DFT-LDA gives a neutral mercury vacancy (site 2 of 3) in Mg₃CdHg₅Zn₃S₁₂ [P31m] (24-atom supercell) (remark: doubtful: the moment doesn't fit the electron count, so bands are partly filled on this k-mesh) a net spin magnetic moment per cell of 1.347 μ_B and a maximum site-projected spin moment of 0.153 μ_B.

DFT (PBEsol) gives a nitrogen-for-carbon substitution (site 4 of 5) in SiC (silicon carbide) [P3m1] (1 out of 20) (remark: doubtful) a net spin magnetic moment per cell of 0.109 μ_B and a maximum site-projected spin moment of 0.005 μ_B.

optB88-vdW predicts that a barium-for-lutetium substitution in LuF₃ (lutetium fluoride) [P3̄m1] (1 out of 9) (remark: doubtful: a missing or small moment may come from starting with too little spin, or none) has a net spin magnetic moment per cell of 0.000 μ_B and a maximum site-projected spin moment of 0.000 μ_B.

PBE+D3(BJ) gives Cl substituting for Te (next to 3 Mn) in MnBi2Te4 [R-3m] (1 in 16) (remark: doubtful: the moment doesn't fit the electron count, so bands are partly filled on this k-mesh) a net spin magnetic moment per cell of 19.23 μ_B and a maximum site-projected spin moment of 4.175 μ_B.

DFT (PBE) gives C substituting for N in Ge3N4 [I-43d] (1 in 16) a net spin magnetic moment per cell of 1 μ_B and a maximum site-projected spin moment of 0.237 μ_B.

DFT (PBE) gives a neutral copper vacancy in delafossite copper scandium oxide [R3̄m] (28-atom supercell) a net spin magnetic moment per cell of 1.001 μ_B and a maximum site-projected spin moment of 0.144 μ_B.

PBE+D3(BJ) predicts that a phosphorus-for-carbon substitution in T2-MgAl₂C₂ (x_P = 8.33%) (remark: doubtful) has a net spin magnetic moment per cell of 0.114 μ_B and a maximum site-projected spin moment of 0.002 μ_B.

DFT (PBE) predicts that a carbon-for-nitrogen substitution in Mg₄TiN₄ [P4̄3m] (x_C = 25%) has a net spin magnetic moment per cell of 1 μ_B and a maximum site-projected spin moment of 0.336 μ_B.

DFT (PBEsol) gives an antimony-for-selenium substitution in Mg₂Zn₂S₃Se [P3m1] (1 out of 4) (remark: doubtful: the moment doesn't fit the electron count, so bands are partly filled on this k-mesh) a net spin magnetic moment per cell of 0.556 μ_B and a maximum site-projected spin moment of 0.099 μ_B.

PBE+D3 predicts that a nitrogen-for-oxygen substitution (4-fold site) in SnSiO₄ [Cmmm] (doped with 12.5% nitrogen and biaxially strained by +3% in the (010) plane (tetragonal {110})) has a net spin magnetic moment per cell of 1 μ_B and a maximum site-projected spin moment of 0.652 μ_B.

DFT (PBE) predicts that an aluminum-for-platinum substitution in a sheet of PtS₂ (platinum disulfide) (x_Al = 8.33%) (remark: doubtful: the moment doesn't fit the electron count, so bands are partly filled on this k-mesh) has a net spin magnetic moment per cell of 0.898 μ_B and a maximum site-projected spin moment of 0.037 μ_B.

PBE+U predicts that a neutral zirconium vacancy in HfTiZr₂O₈ [I4̄2m] (24-atom supercell) has a net spin magnetic moment per cell of 4 μ_B and a maximum site-projected spin moment of 0.702 μ_B.

vdW-DF predicts that a neutral sulfur antisite on the nickel site in NiPS₃ (nickel phosphorus trisulfide) [C2/m] (30-atom supercell) has a net spin magnetic moment per cell of 2 μ_B and a maximum site-projected spin moment of 1.146 μ_B.

DFT-LDA predicts that a neutral fluorine vacancy (site 3 of 4) in CsP₄F₁₃ [I4̄] (36-atom supercell) (remark: doubtful) has a net spin magnetic moment per cell of 0.333 μ_B and a maximum site-projected spin moment of 0.082 μ_B.

r2SCAN meta-GGA gives a carbon-for-nitrogen substitution (site 8 of 8) in Si₅GeN₈ [Cc] (1 out of 16) a net spin magnetic moment per cell of 0.999 μ_B and a maximum site-projected spin moment of 0.394 μ_B.

PBE+D3(BJ) gives a carbon-for-nitrogen substitution in GaBNP [P6̄m2] (1 out of 9) a net spin magnetic moment per cell of 0.998 μ_B and a maximum site-projected spin moment of 0.335 μ_B.